Calculated properties

When PdNi(11-20) (P3m1) (7.9 Å thick film) is calculated with HSE06 hybrid DFT (remark: doubtful: the run may have ended in a false, metastable or unconverged electronic or spin state), the N(E) within ~0.2 eV of E_F is 0.291 states/eV per atom, the spin polarisation of the electronic states near the Fermi level is -0.98 % and the maximum local spin moment is 1.280 μB.
We ran HSE06 hybrid DFT on the (110) surface of Au4Ag3Al (P4/mmm) (4.2 Å film) (remark: doubtful) and found that its N(E) within ~0.2 eV of E_F is 0.317 states/eV per atom.
When the (100) surface of TiIrAl2 (I-4m2) (7.8 Å film) is calculated with vdW-DF-cx, the N(E) within ~0.2 eV of E_F is 0.511 states/eV per atom.
We ran r2SCAN+D3(BJ) on a nanosheet of HfZr2Se3Te3 (Cm) (1-layer) and found that its N(E) within ~0.2 eV of E_F is 0.166 states/eV per atom.
We ran DFT-LDA on the (10-10) surface of Sc3Pt2 (P-3m1) (11.8 Å film) and found that its N(E) within ~0.2 eV of E_F is 0.865 states/eV per atom.
When a nanosheet of ordered Hf0.4Zr0.6Se0.8Te1.2 (Cm) (2-layer stack) is calculated with r2SCAN meta-GGA, the N(E) within ~0.2 eV of E_F is 0.143 states/eV per atom.
When ZrNi3Zn2(10-10) (P-3m1) (10.8 Å thick film) is calculated with DFT (PBEsol), the N(E) within ~0.2 eV of E_F is 0.648 states/eV per atom.
When V3WRu2(0 1 0) (Cmmm) (6.4 Å thick film) is calculated with DFT-LDA, the N(E) within ~0.2 eV of E_F is 1.219 states/eV per atom.
We ran r2SCAN meta-GGA on Fe4Ni5(0 1 0) (Immm) (13.2 Å thick film) and found that its N(E) within ~0.2 eV of E_F is 0.762 states/eV per atom, its spin polarisation of the electronic states near the Fermi level is -59.38 % and its maximum local spin moment is 3.164 μB.
When the (100) surface of Ru2Rh3Pt4 (C2/m) (21.8 Å film) is calculated with DFT (PBEsol), the N(E) within ~0.2 eV of E_F is 1.361 states/eV per atom.
We ran DFT (PBEsol) on TiNbRu2 (P4/mmm) and found that its N(E) within ~0.2 eV of E_F is 0.806 states/eV per atom, its G_VRH is 83.05 GPa, its VRH-averaged elastic modulus E is 223.8 GPa, its c11 is 368.0 GPa, its c12 is 170.0 GPa and its c13 is 196.4 GPa.
We ran r2SCAN meta-GGA on Mg5HfAg4(1 1 0) (P4/mmm) (6.7 Å thick film) and found that its N(E) within ~0.2 eV of E_F is 0.505 states/eV per atom.
When Y3AuZn2(11-20) (P-3m1) (5.0 Å thick film) is calculated with HSE06 hybrid DFT, the N(E) within ~0.2 eV of E_F is 0.878 states/eV per atom.
We ran r2SCAN meta-GGA on ScPt2Zn2Ga2(0001) (R-3m) (6.9 Å thick film) and found that its N(E) within ~0.2 eV of E_F is 0.490 states/eV per atom.
We ran HSE06 hybrid DFT on VPd2(1 0 0) (Immm) (9.4 Å thick film) and found that its N(E) within ~0.2 eV of E_F is 0.699 states/eV per atom.
We ran r2SCAN+rVV10 on a sheet of Ag2CrBr6 (R-3) (1 layer) and found that its N(E) within ~0.2 eV of E_F is 0.762 states/eV per atom, its spin polarisation of the electronic states near the Fermi level is 57.25 % and its maximum local spin moment is 3.038 μB.